Calculated properties

Crystal  Symmetry  Case  Functional  Remark  Result
Co5NiAl6  P2/m  -  GGA-PBEsol  -  formation energy from the elements -0.63 eV per atom
AgAl3 intermetallic  P4/nmm, no. 129  (110)-oriented surface, film 6.1 angstroms in thickness  r²SCAN  -  surface formation energy 1.06 J/m^2
lanthanum copper oxide La4Cu2O  I4/mmm, no. 139  (100)-oriented surface, film 9.8 angstroms in thickness  GGA-PBEsol  -  surface formation energy 0.90 J/m^2
Pd4Ni4SnGe3  Fmm2  -  MACE-MPA-0 (machine-learned potential)  -  G_H 29.11 GPa; aggregate Young's modulus Y (VRH) 81.96 GPa; maximum phonon frequency at Γ (simulation cell) 287.5 cm^-1; excess enthalpy over a mechanical mixture of P21/m PdNiSn and P21/m PdNiGe 21.81 meV/atom; Poisson's ratio ν_H in the Hill approximation 0.407; speed of sound (longitudinal, polycrystalline) 4.440 km s⁻¹
ruthenium platinum nickel germanide Ru3PtNi3Ge4  P3m1, no. 156  neutral Vac_Ge defect (8-fold site), 33-site supercell, all Δμ = 0 relative to the elemental phases  GGA-PBEsol  -  formation energy 3.26 eV
Ca2MgNi2 intermetallic  P4/mbm, no. 127  neutral Vac_Mg defect, 30-atom supercell  HSE03  -  N(E) within ~0.4 eV of E_F 0.491 states/eV per atom
magnesium scandium nitride MgSc2N  P63/mmc, no. 194  (10-10)-oriented surface, film 5.5 angstroms in thickness  r2SCAN+rVV10  -  surface formation energy 1.49 J/m^2
Y5Bi4S  I4/m  neutral Y vacancy (next to 4 Bi and 2 S), 30-atom cell, from the pure elements  DFT-LDA  doubtful: it includes the strain energy of another functional's geometry  formation energy 2.80 eV
Mg4IrPtAl2 intermetallic  P-6m2, no. 187  -  r2SCAN-L  doubtful: it includes the strain energy of another functional's geometry  formation energy from the elements -0.63 eV per atom
Mg2LaZn4 intermetallic  I4/mmm, no. 139  (100)-oriented surface, film 3.5 angstroms in thickness  optB88-vdW  -  surface formation energy 1.35 J/m^2
SrWF5  C2/c  -  HSEsol  -  theoretical energy gap between occupied and unoccupied states 0.000 eV
CaYPd4Al2 intermetallic  P-6m2, no. 187  (11-20)-oriented surface, film 10.8 angstroms in thickness  GGA-PBEsol  -  N(E) within ~0.2 eV of E_F 0.536 states/eV per atom